Within r2SCAN+U, Cs2TlV3F12 (space group P-1) is found to have a magnetization of 0.23 T. Within r2SCAN+rVV10, orthorhombic Na8Sb2Se (space group Immm) is found to have a formation energy relative to the convex hull of 29 meV/atom, an E_coh per atom of 2.30 eV/atom, a calculated density of 2.91 g/cm^3 and a formation energy per atom including spin-orbit coupling of -0.720 eV/atom. monoclinic CoNi2 (space group Pm) was studied in DFT (r2SCAN), where its Bader partial charge averaged over Co sites equals 0.14 e and its Bader partial charge averaged over Ni sites equals -0.07 e. Within r2SCAN+rVV10, LaAuS2 (space group Pnnm) is found to have a shear modulus of elasticity of 18.9 GPa, a tensile modulus of 50.9 GPa, a Poisson's coefficient ν of 0.35, a calculated density of 6.59 g/cm^3, a bulk modulus under hydrostatic loading of 53.1 GPa and a Ranganathan–Ostoja-Starzewski anisotropy index of 1.8. monoclinic O6Pm2RhSc (space group P21/c) was studied in DFT (r2SCAN) (remark: 4f levels left out), where its formation energy relative to the convex hull equals 2 meV/atom and its calculated density equals 7.17 g/cm^3. Within r2SCAN+rVV10, cubic Ba6Bi2NO (space group Fm-3m) is found to have a volume per atom of 32.6 Å3/atom. Sn-119 Mossbauer data on monoclinic K2RbSb3Sn (space group Cm) was studied in r2SCAN+rVV10, where its Sn Mössbauer shift δ (w.r.t. CaSnO3 or SnO2) equals 2.38 mm/s, its Sn quadrupole splitting equals 1.35 mm/s, its electric field gradient V_zz at Sn equals -15.9 ×10²¹ V/m² and its EFG asymmetry parameter η at the Sn site equals 0.40. monoclinic Ga2Sr3Zn2 (space group C2/m) was studied in DFT (r2SCAN), where its elastic stiffness C46 equals 1.3 GPa.